DFT results

wurtzite GaN (P63mc), Be on Ga's site next to In on Ga's site, charge 0, spin 1/2, about C1 symmetry, nucleus: Ga with 4 N at 1.93 to 1.95 Å, 1.94 Å from the atom with the most spin
functional: HSE
remark: the isotropic part lacks core polarization
isotropic hf interaction constant a of ⁶⁹Ga: -96.4 MHz
b(⁶⁹Ga) (axial hf term, A∥ = a + 2b): -0.63 MHz

CH3NH2(ads) → CH3NH(ads) + H(ads) on Al-terminated Ni2Al3(10-11)
functional: optB88-vdW//rev-vdW-DF2
remark: not checked against measurements
energy of reaction with all species adsorbed separately: -0.95 eV

silicon on the titanium site in an amorphous HfO2/amorphous SiO2 stack between TiN(001) electrodes with 1.7 excess oxygen atoms per nm², in the electrode's outer plane at interface 1 (with the amorphous HfO2), at a site bonded to 5 N + 1 O, 8.6×10¹³ per cm²
functional: GGA-PBEsol
remark: one site in one model; only its sign was checked against measurements
ΔΦ_e, positive for increasing effective work function: -0.09 eV

a single Co adatom at a B step (with a triangular microfacet) of Ni(111)
functional: RPBE
remark: the adatom is metastable, as it's lower once it enters or rearranges the surface
minimum Ni distance at the step's foot: 2.34 angstrom
Bader net atomic charge at the bottom of the step: 0.17 e
magnitude of the Hirshfeld spin moment at the step's foot: 2.12 μ_B

Al3Y (P6_3/mmc), randomly located aluminum vacancy defects (V_Al), Al-site fraction 8%, overall site fraction 6.2/100
functional: GGA-PBEsol
shortest Y–Y distance: 4.04 angstrom
shortest Y–Al distance: 2.96 angstrom
shortest Al–Al distance: 2.67 angstrom

the gas-phase dissociation MoCl5(OSiMe3) → MoCl4(OSiMe3) + Cl
functional: B2GP-PLYP-D3(BJ)//ωB97X-D3(BJ)
remark: not checked against measurements
dissociation energy at 0 K: 1.63 eV

amorphous indium-zinc oxide (1:1 In:Zn), Zn atom (bonded to 4 O; 2.74 Å from the defect) at interstitial H (charge +1; as a hydroxyl; nearest metals In at 2.4 Å, Zn at 2.4 Å, In at 2.7 Å, Zn at 2.7 Å and In at 2.7 Å)
functional: LAK on r2SCAN geometries
remark: such values missed their lab check; a learned potential made the glass
C_Q(⁶⁷Zn): -19.7 MHz

bare β-Si3N4(0001), N atom (bonded to H and 2 Si, and to Si of the surface) of intact adsorbed SiMe3(NHSiMe3), coverage 0.67 per nm²
functional: r2SCAN on r2SCAN+rVV10 geometries
remark: the surface is metastable, as it has a lower form; at best metastable, as a reacted form is lower
net Bader charge of the nitrogen atom in the ground state: -2.00 e
Bader charge of N with the core hole (hole charge included): -1.63 e
increase in the adsorbate's Bader electron population with the core hole (an overestimate of the charge transfer): 0.19

bare rutile TiO2(110), O atom (in ClMoO2; bonded to Mo) of reacted MoO2Cl2 (split into ClMoO2 (on O and Ti) and Cl (on Ti)), coverage 0.87 per nm²
functional: PBEsol ΔSCF on r2SCAN+rVV10 geometries
remark: not checked against measurements; other products may be lower
O 1s binding energy minus that of O bonded to Mo in gaseous MoO2Cl2: -1.37 eV

O diffusion along the Σ5 (310)[001] symmetric tilt grain boundary in fcc Au
functional: RPBE
remark: the same calculation in r2SCAN missed its lab check
relative stability of substitutional O (energy above the lowest-energy O state there): 0.11 eV
E(O_i) − E(most stable O state there): 0.00 eV

intermediate in the gas-phase exchange of ligands between Ta(CH3)Cl4 and Al(CH3)3 to give Ta(CH3)2Cl3 and Al(CH3)2Cl, S = 0, new bonds formed and old bonds not yet broken
functional: ωB97X-D3(BJ)
Al–Cl distance (bond formed in the reaction): 2.23 angstrom
MBO(Al–Cl) for the bond formed during the reaction: 0.69

amorphous indium-gallium oxide (1:5 In:Ga), O atom (bonded to 3 Ga at 1.82 to 1.90 Å) (the lower in coupling of 2 such), pristine structure from quench run 4
functional: HSE06 on r2SCAN geometries
remark: such values missed their lab check; a learned potential made the glass
electric quadrupole coupling constant C_Q of the O-17 nucleus: 4.13 MHz